{"compound": "hydroxyl-covered monoclinic HfO2(-111) with OH densities of 2.3 nm⁻² (terminal) and 2.3 nm⁻² (bridging)", "system": "N atom (in C6H15HfN2; bonded to 2 C and Hf, and to Hf of the surface; N-C 1.46 to 1.49 Å, N-Hf 2.15 Å, N-surface Hf 2.27 Å) of the adsorbed product of the step O-Hf(NEtMe)3* → O-Hf(NEtMe)(NMeCHMe)* + HNEtMe (earlier: Hf(NEtMe)4 binds at O-H and loses NEtMe as HNEtMe), areal coverage of 0.76 per square nanometer", "method": "r2SCAN on r2SCAN+rVV10 geometries", "remark": "the product may have lower forms", "ground-state QTAIM charge of N [e]": -1.28, "atoms-in-molecules (AIM) charge on N with the core vacancy present and its charge counted [e]": -1.20, "Bader electron gain ΔN of the adsorbate in response to core ionization (overestimates the transferred charge)": 0.26}
{"compound": "OH-terminated amorphous SiO2 (4.1 OH nm⁻²)", "system": "N atom (in a molecule with no bond to the surface; bonded to 2 C and Si; accepting an H bond from O; one of 2 alike) of intact adsorbed SiMe2(NMe2)2, areal coverage of 0.69 per square nanometer", "method": "r2SCAN on r2SCAN+rVV10 geometries", "remark": "one small patch, and a learned potential made the glass; the surface is metastable, as it has a lower form", "ground-state QTAIM charge of N [e]": -1.51, "atoms-in-molecules (AIM) charge on N with the core vacancy present and its charge counted [e]": -1.32, "Bader electron gain ΔN of the adsorbate in response to core ionization (overestimates the transferred charge)": 0.10, "range (max − min) of N 1s shifts over like atoms in the initial-state approximation [eV]": 0.14}